r2SCAN+rVV10 run on free-standing ZrO2 slab (parent phase: monoclinic P21/c, orientation: (111), cation layers: 5), 3 H2O(ads) per side per cell, cell area 49 Å² (remark: not checked against measurements) finished: average bond length in cation layer 1 from the surface (averaged over both surfaces) = 2.141 Å, average bond length in cation layer 2 from the surface (averaged over both surfaces) = 2.139 Å, average bond length in cation layer 3 from the surface (averaged over both surfaces) = 2.141 Å